r2SCAN predicts that Ba3 Hf1 O9 Ti2 (No. 25) (+1.6% biaxial strain in (001), no Poisson relaxation) has a mean in-plane stress, positive in tension of 6.097 GPa. PBEsol gives Ni3Pb2S2 (R-3m) (+3% biaxial strain in the (0001) plane) a mean in-plane stress, positive in tension of 3.058 GPa. PBEsol predicts that Ge1 Si2 (No. 12) (ε_biax = -3% in the (001) plane) has a mean in-plane stress, positive in tension of -6.764 GPa. PBE predicts that ordered Ge2.5Si0.5N4 (No. 82) (ε_biax = +3% in the (001) plane) has a mean in-plane stress, positive in tension of 8.202 GPa. PBE predicts that Ba2 O6 Ti1 Zr1 (No. 123) (-2.4% biaxial strain in (110), no Poisson relaxation) has a mean in-plane stress, positive in tension of -10.40 GPa. PBE predicts that ordered Al0.5In1.5O3 (No. 146) (-2.4% biaxial strain in (11-20), no Poisson relaxation) has a mean in-plane stress, positive in tension of -9.674 GPa. PW91 predicts that fluorite-type CoSi2 (Fm-3m) (+2.4% biaxial strain in the (001) plane, other dimensions held) (remark: doubtful) has a mean in-plane stress, positive in tension of 8.064 GPa. PBEsol gives Cd1 K1 Sb1 (No. 129) (+3% biaxial strain in (001), no Poisson relaxation) a mean in-plane stress, positive in tension of 1.647 GPa. r2SCAN predicts that SnSi2CGe2 (I-4m2) (-1.6% biaxial strain in the (001) plane) has a mean in-plane stress, positive in tension of -2.202 GPa. PBE predicts that Au4Zn (R-3m) (+1.2% biaxial strain in the (0001) plane) has a mean in-plane stress, positive in tension of 1.540 GPa. PBEsol gives RuCo3GeSi3 (R3) (+1.5% biaxial strain in the (0001) plane) (remark: doubtful) a mean in-plane stress, positive in tension of 5.217 GPa. PBEsol gives ordered Hf0.75Zr0.25O2 (No. 1) (ε_biax = +1.5% in the (001) plane) a mean in-plane stress, positive in tension of 6.575 GPa.